Computed values

* the gas-phase dissociative ionization e⁻ + Mn(MeCp) → Mn + MeCp⁺ + 2 e⁻: PBE0-D3(BJ)//ωB97X-D3(BJ) (remark: not checked against measurements; a ground state's spin is unsure) thermochemical threshold at 0 K 10.38 eV
* gaseous BH3(OMe2), name: (dimethyl ether)trihydridoboron: PBE0-D3(BJ)//ωB97X-D3(BJ) (remark: not checked against measurements; the ion is at best metastable; a dipole-bound anion wouldn't show in this basis) adiabatic EA with the anion optimized to a complex of weakly interacting fragments -0.38 eV
* gas-phase reaction Zr(CH2tBu)(NMe2)3 → Zr(NMe2)3 + CH2tBu: a collision-limit estimate on PBE0-D3(BJ) (remark: not checked against measurements) log10(k∞,max/s⁻¹) at 200 °C -10.8, log10(k∞,max/s⁻¹) at 300 °C -5.4, log10(k∞,max/s⁻¹) at 400 °C -1.6
* amorphous HfO2 and amorphous SiO2 between TiN(001) electrodes with 1.7 more O per nm², O atom (bonded to 2 Hf at 2.03 to 2.13 Å and 1 Ti at 2.08 Å; 2.8 Å from the defect's centre; 2.1 Å into the amorphous HfO2 from the electrode's outer plane) at an O vacancy (2.1 Å into the amorphous HfO2 from the electrode's outer plane) in a stack: PBEsol ΔSCF on r2SCAN geometries (remark: atoms' shifts narrowly missed their lab check; one small model of the interface; includes a wider rearrangement of the stack; atoms move off their sites) E_B(O 1s, with defect) − E_B(O 1s, same atom without defect) -0.03 eV, ΔE_B^initial(O 1s) vs. the same atom without the defect -0.01 eV, screening part of the defect-induced O 1s core-level shift (same atom, with vs. without the defect) -0.02 eV
* elementary step Si2H6* → SiH3SiH2* + H* on N(CH3)2-covered Mo(110) with 2.7 preadsorbed N(CH3)2 per nm², surface cell area 1.12 nm²: harmonic transition-state theory on RPBE//rev-vdW-DF2 (remark: the layer rearranges into a higher form than its reference, and a lower one may exist; an adsorbate has partly split; an adsorbed state may be short-lived; no saddle was found on the path; may be too fast, as any rise to the separated fragments isn't counted; a reactant or product has no intact minimum; further bonds break past the saddle) log10 k_b (s⁻¹ per site, unit coverages) at 300 °C -7.3
* (110) superlattice composed of the perovskites SrTiO3 and BaTiO3, 1 and 1 cation planes in turn, stress-free, space group Pm, pseudocubic axes a ≤ b, single domain at 0 K and fixed strain: DFT (LDA) (remark: the same calculation in r2SCAN+rVV10 missed its lab check; the cell is polar, so this may be a frozen ferroelectric's response; omits the quantum motion that keeps real SrTiO3 non-polar) smallest eigenvalue of the static dielectric tensor 113, middle eigenvalue of ε_static 212, static relative permittivity ε_r (maximum principal value) 680
* wurtzite Al0.67Sc0.33N alloyed with Be at 4.17% of the metal sites and O at 4.17% of the non-metal sites, fully relaxed, single Al30Sc16Be2N46O2 SQS: r2SCAN+rVV10 effective number of nearest neighbors of Al 4.0, mean bond distance of Al to its bonded neighbours 1.902 Å, effective number of nearest neighbors of Sc 4.0, mean bond distance of Sc to its bonded neighbours 2.072 Å, effective number of nearest neighbors of Be 2.9, mean bond distance of Be to its bonded neighbours 1.720 Å
* [CrCl3(H2O)3] + Cl⁻ = [CrCl4(H2O)2]⁻ + H2O in water: ωB97M-V/SMD//B3LYP-D4 with no outer waters (remark: this method missed its lab check; the method's mean absolute error on like measurements is 8.1 log units) common logarithm of the equilibrium binding constant at 25 °C 3.3, standard molar Gibbs energy of reaction at 25 °C -18.8 kJ mol⁻¹
* surface reaction SiF3I_ads → SiF3_ads + I_ads on CoSi(100), Co/Si termination: rev-vdW-DF2 Si-I separation at the saddle point for the dissociating bond 2.57 Å, ν_imag of the transition state (magnitude, slab frozen) 79 cm⁻¹, total net Bader charge of the adsorbed species in the TS geometry -0.10 e, ZPE correction to the forward barrier -0.02 eV
* reaction Mo(CH3C(CH2)(CH3)N)((CH3)3CN)* → Mo((CH3)3CN)* + CH3C(CH2)(CH3)N* on Si-terminated hexagonal MoSi2(10-11): RPBE//rev-vdW-DF2 (remark: this method puts whole depositions too far uphill) energy change of the surface reaction, each species adsorbed on its own -0.12 eV
* pristine RuAl (110) facet, Cl atom (in Cl3W; bonded to W, and to Ru of the surface) of reacted WCl5 (split into Cl3W (on Al and Ru) and 2 × Cl (on Al and Ru)), adsorption density 1.00 nm⁻²: PBEsol ΔSCF on r2SCAN+rVV10 geometries (remark: its lab check passed, but had no case like this; other products may be lower) chlorine 2p3/2 electron binding energy below the Fermi level after calibration against a single experimental peak 198.77 eV
* baddeleyite-type (P21/c) HfO2 with 1.56% of O sites left empty and no charge compensation of the vacancies, Hf32O63 supercell in its lowest-energy orientation, clamped to the 0% biaxially strained (001) plane of the polar phase: DFT (PBEsol) (remark: not checked against measurements) min(a_pc, b_pc, c_pc) 5.017 Å, middle pseudocubic lattice parameter 5.227 Å, longest cell edge in the pseudocubic setting 5.248 Å
* HCl adsorbed on fluorinated α-Al2O3(0001), with 5.1 terminal F and 5.1 bridging F per nm², coverage 0.73 per nm², intact: ωB97M-V//r2SCAN+rVV10 (remark: not checked against measurements) energy of adsorption, negative when adsorption is favorable -0.37 eV
* gas-phase protolysis Rh(acac)(cod) + CH3OH → Rh(CH3O)(cod) + Hacac, Hacac: acetylacetone (enol), acac: acetylacetonate, cod: 1,5-cyclooctadiene: ωB97X-D3(BJ) ΔS_r(T = 298 K, P = 1 bar) 24.8 J/(mol K), zero-point energy correction to the reaction enthalpy -4.3 kJ mol⁻¹
* yttrium-doped ZrO2 in the polar Pca2_1 phase, Y on 6.25% of cation sites with compensating V_O on 1.56% of O sites, biaxially strained (-1%) (111) film, one Zr30Y2O63 special quasi-random supercell, monodomain state, direction 1 the long axis and direction 3 the polar axis, with P measured from fluorite: DFT (PBEsol) (remark: not checked against measurements) piezoelectric stress constant e33 -1.54 C m⁻², piezoelectric stress constant e31 -0.89 C m⁻², piezoelectric stress constant e32 -1.67 C m⁻², piezoelectric stress constant e15 -0.13 C m⁻², piezoelectric stress constant e24 0.78 C m⁻²
* non-crystalline In–Ga–Zn oxide with [In]:[Ga]:[Zn] = 2:1:2, metal with a share of the trapped electrons at an O vacancy holding one H (charge -1; with two electrons trapped on metals): HSE06 on r2SCAN geometries (remark: such values missed their lab check; a learned potential made the glass; most sites may ionize in a larger cell; some sites aren't minima in HSE06; some sites include a lasting rearrangement of the glass; most sites are probably less stable than at charge +1) gallium-71 quadrupolar coupling magnitude C_Q averaged across 5 sites where the atom is gallium 24.1 MHz, smallest absolute ⁷¹Ga NQCC (C_Q) across 5 sites where that atom is Ga 16.1 MHz, max abs(C_Q) of ⁷¹Ga for 5 sites with Ga as that atom 29.7 MHz, 1σ spread in the absolute ⁷¹Ga quadrupole coupling constant C_Q across 5 sites where the atom is Ga 5.7 MHz
* reaction H2* → 2 H* on Ru(0001) precovered with 2.9 tmm per nm², 1.02 nm² cell, tmm: trimethylenemethane: r2SCAN+rVV10//rev-vdW-DF2 (remark: not checked against measurements; an adsorbed state may be short-lived) energy change of the surface reaction, each species adsorbed on its own -0.62 eV
* α-gallium mononitride, Ti_Ga, charge 0, spin 1/2, about Cs symmetry, nucleus: N with 3 Ga at 1.94 Å and 1 Ti at 2.04 Å, 2.04 Å from the atom with the most spin: DD-PBE0 on HSE06 geometries a_iso(¹⁴N) -3.63 MHz, dipolar hyperfine coupling T of ¹⁴N (A∥ = A_iso + 2T) 0.80 MHz, quadrupolar coupling constant C_Q for nitrogen-14 -1.47 MHz, integrated spin magnetization in the atom's Voronoi volume 0.019 electrons
* gas-phase dissociation Si(OtBu)2 → Si(OtBu) + OtBu: B2GP-PLYP-D3(BJ)//ωB97X-D3(BJ) (remark: not checked against measurements) bond dissociation energy at 0 K 4.83 eV
* otherwise clean Si(001)-2×1, with its top two layers of Ge, reaction Cl* + H* → HCl(g) (recombinative desorption) at neighbouring atoms of two dimers in one row (Ge-Cl and Ge-H), 2.36 nm² surface cell: transition-state theory on HSE06-D3(BJ)//r2SCAN+rVV10 (remark: r2SCAN+rVV10 missed its lab check on barriers; a state with two lone dangling bonds may have a lower, spin-polarized form; the products lie above the transition state) log10[k(400 °C)/s⁻¹] 3.8, log10[k(600 °C)/s⁻¹] 5.9, log10[k(800 °C)/s⁻¹] 7.2, log10[k(1000 °C)/s⁻¹] 8.1
* free-standing (001) slab of polar orthorhombic (Pca21) HfO2 with 6 cation layers, c as the polar axis, biaxial strain of -1.5%, OH⁻/H⁺ adsorbed on the positive/negative polar surfaces, 1 each per 25 Å²: r2SCAN+rVV10 (remark: not checked against measurements) in-plane stress along the 4.94 Å cell edge in the bulk crystal at the same strain (tensile positive) -7.86 GPa, tension-positive in-plane stress of the strain-matched bulk at right angles to the 4.94 Å cell edge -8.32 GPa, magnitude of the in-plane shear component of the bulk stress tensor at the same strain (x along the 4.94 Å cell vector) 0.03 GPa, surface stress f_xx (x along the 4.94 Å cell edge, tensile > 0) 2.86 N/m, in-plane surface stress normal to the 4.94 Å lattice vector (positive = tensile) 0.07 N/m, absolute value of the shear surface stress τ_xy with x parallel to the 4.94 Å lattice vector 1.89 N/m
* wolfram (W) (Im-3m, cubic), sheared along [-1-11] on (112), cell otherwise free to relax: RPBE τ_true(γ = 19.2%) 16.5 GPa, τ_true(γ = 21%) 15.9 GPa
* c-diindium trioxide, Ca_In, charge 0, spin 1/2, on the In site with 6 O at a mean 2.18 Å, about C1 symmetry, nucleus: Ca with 6 O at 2.27 to 2.42 Å, part of the defect, 2.42 Å from the atom with the most spin: PBEsol on HSE06 geometries (remark: a lower, rearranged state exists; the isotropic part lacks core polarization) isotropic ⁴³Ca hyperfine coupling a 1.55 MHz, axial ⁴³Ca hyperfine coupling b (A∥ = a + 2b) -0.17 MHz
* β-trisilicon tetranitride (P6_3/m, hexagonal), As_Si, charge -2, spin 1/2, about C1 symmetry, nucleus: N with 2 Si at 1.71 Å and 1 As at 1.91 Å, 1.91 Å from the atom with the most spin: r2SCAN on HSE06 geometries (remark: this charge is never the stable one; in a test radical the isotropic part was over 25% off the all-electron value) a_iso(¹⁴N) 3.71 MHz, dipolar hyperfine coupling T of ¹⁴N (A∥ = A_iso + 2T) 2.65 MHz